First-principles data

## O vacancy near the interface between amorphous HfO2 and monolayer WSe2, HfO2 on top, a-HfO2 side, 6.3 Å from interface 2, site with 3 Hf nearest neighbors
TASK results
remark: one site in one model; one charge is only metastable; the defect moves or rebonds away from this site; not converged with the cell's size; a lower structure may be missing; the same calculation in HSE06 missed its lab check
transition level above valence band of monolayer WSe2 (+2/+1): 3.83 eV
transition level above valence band of monolayer WSe2 (+2/0): 2.64 eV

## an O dangling bond (backed by one Al) near the interface of amorphous Al2O3 on monolayer WSe2, 1.2 Å into the amorphous Al2O3 from interface 2
TASK results
remark: one site in one model; one charge is only metastable; the defect moves or rebonds away from this site; not converged with the cell's size; the same calculation in HSE06 missed its lab check
transition level above valence band of monolayer WSe2 (+1/-1): -1.76 eV